First-principles data

* RbKAl2Si2 (space group P4mm, #99): DFT-r2SCAN (remark: metallic, and in good metals electrons carry most of the heat) B/G 1.30, longitudinal acoustic velocity 4.20 km/s, transverse sound velocity 2.58 km/s, vm 2.85 km/s, characteristic Debye temperature Θ 286 K, glass limit of κ_lat 0.59 W m-1 K-1
* MnSiS4 (space group C2/m, #12): r2SCAN+rVV10 B/G 1.44, longitudinal acoustic velocity 5.05 km/s, transverse sound velocity 3.03 km/s, vm 3.35 km/s, characteristic Debye temperature Θ 378 K, glass limit of κ_lat 0.89 W m-1 K-1
* BaAu3Sn4 (space group P4/mmm, #123): DFT-r2SCAN (remark: metallic, and in good metals electrons carry most of the heat) B/G 3.67, longitudinal acoustic velocity 3.12 km/s, transverse sound velocity 1.40 km/s, vm 1.58 km/s, characteristic Debye temperature Θ 159 K, glass limit of κ_lat 0.38 W m-1 K-1
* Ba2ScGaSe5 (space group Cmc21): r2SCAN+rVV10 B/G 1.88, longitudinal acoustic velocity 3.76 km/s, transverse sound velocity 2.10 km/s, vm 2.34 km/s, characteristic Debye temperature Θ 229 K, glass limit of κ_lat 0.48 W m-1 K-1
* Ba2HfAs3 (space group Cmcm, #63): r2SCAN+rVV10 (remark: metallic, and in good metals electrons carry most of the heat) B/G 1.95, longitudinal acoustic velocity 3.54 km/s, transverse sound velocity 1.95 km/s, vm 2.18 km/s, characteristic Debye temperature Θ 209 K, glass limit of κ_lat 0.43 W m-1 K-1
* YScMg4Zn2 (space group P-4m2, #115): DFT-r2SCAN (remark: metallic, and in good metals electrons carry most of the heat) B/G 1.54, longitudinal acoustic velocity 5.25 km/s, transverse sound velocity 3.10 km/s, vm 3.43 km/s, characteristic Debye temperature Θ 372 K, glass limit of κ_lat 0.85 W m-1 K-1
* Sr2PO3N (space group Pnma, #62): DFT-r2SCAN B/G 2.12, longitudinal acoustic velocity 5.62 km/s, transverse sound velocity 3.02 km/s, vm 3.37 km/s, characteristic Debye temperature Θ 417 K, glass limit of κ_lat 1.1 W m-1 K-1
* WMoSe3S (space group P3m1, #156): r2SCAN+rVV10 B/G 1.40, longitudinal acoustic velocity 3.70 km/s, transverse sound velocity 2.24 km/s, vm 2.47 km/s, characteristic Debye temperature Θ 271 K, glass limit of κ_lat 0.62 W m-1 K-1
* Sr2TbCu2GaO7 (space group Ima2, #46): DFT-r2SCAN B/G 1.98, longitudinal acoustic velocity 5.80 km/s, transverse sound velocity 3.19 km/s, vm 3.55 km/s, characteristic Debye temperature Θ 450 K, glass limit of κ_lat 1.2 W m-1 K-1
* AuAlTe2 (space group P42/m, #84): r2SCAN+rVV10 B/G 2.18, longitudinal acoustic velocity 1.99 km/s, transverse sound velocity 1.06 km/s, vm 1.18 km/s, characteristic Debye temperature Θ 110 K, glass limit of κ_lat 0.22 W m-1 K-1
* ScCuAl (space group P-62m, #189): DFT-r2SCAN (remark: metallic, and in good metals electrons carry most of the heat) B/G 2.10, longitudinal acoustic velocity 6.14 km/s, transverse sound velocity 3.31 km/s, vm 3.70 km/s, characteristic Debye temperature Θ 433 K, glass limit of κ_lat 1.1 W m-1 K-1
* SrTiRuP2 (space group I-4m2): DFT-r2SCAN (remark: metallic, and in good metals electrons carry most of the heat) B/G 2.99, longitudinal acoustic velocity 4.97 km/s, transverse sound velocity 2.39 km/s, vm 2.69 km/s, characteristic Debye temperature Θ 299 K, glass limit of κ_lat 0.76 W m-1 K-1